First-principles data

With DFT (PBE), we obtain for N₄Sn₃ (P31c, trigonal) a lowest ω_opt(Γ) (< 0 if imaginary) of 65.27 1/cm. With mBJ, we obtain for GeHfO₆Si (P2, monoclinic) (remark: doubtful) a m_h* (harmonic average over directions) of 3.785 m0. Calculations on ordered Ge₀.₅Sn₀.₅O₂ (P2₁, monoclinic) with r2SCAN meta-GGA yield a calculated E_g of 2.90 eV. Calculations on Ruddlesden–Popper Sr3Ti2O7 (I4/mmm) with r2SCAN meta-GGA yield a m_h* (harmonic average over directions) of 1.422 m0. Calculations on ordered GaTe₀.₅Se₀.₅ (R3m, rhombohedral) with PBE+D3(BJ) yield a second-order elastic constant C33 of 34.57 GPa and a second-order elastic constant C44 of 12.03 GPa. Calculations on Pt2NiAg2Cu7 (Pmmm) (-1.2% biaxial strain in the (001) plane) with DFT (PBEsol) (remark: doubtful) yield a DOS within ~0.4 eV of E_F of 0.470 states/eV per atom. Calculations on N₂OSiTi (Cc, monoclinic) with DFT (PBE) yield an average volume per atom of 14.4 Å³/atom. With r2SCAN meta-GGA, we obtain for A-site-ordered perovskite BiCu₃Mn₄O₁₂ a magnetization M of 0.80 Bohr magnetons per atom.